Calculated properties

formula; space group; case; theory; remark; result
TiRe4OsN2; R-3m, rhombohedral; NSP calculation; r2SCAN meta-GGA; -; theoretical bandgap energy 0.00 eV
Rb3WO4F; I4/mcm, tetragonal; -; DFT (PBEsol); -; volume per atom 19.9 Å3/atom
Al3InAs4 grown anion-first on Ge7Sn that is strained by +0.2%; -; -; DFT (PBEsol); -; magnitude of the barrier strain 0.289 %
Be2Al2SnO7; R32; -; r2SCAN+rVV10; -; CBM effective mass 0.57 m₀
Er4Pt3; R-3m; -; r2SCAN meta-GGA; 4f moments left out; net magnetic moment μ 0.00 Bohr magnetons per atom
PbBiReO7; P-3, trigonal; -; r2SCAN+rVV10; -; "theoretical density 7.06 g cm⁻³; energy relative to competing phases 59 meV per atom; cohesion energy 4.78 eV atom⁻¹"
La2OsSiAs; P4/nmm, tetragonal; -; r2SCAN meta-GGA; -; volume per atom 25.2 Å3/atom
LaPtGe3; I4mm, tetragonal; -; r2SCAN meta-GGA; -; volume per atom 20.3 Å3/atom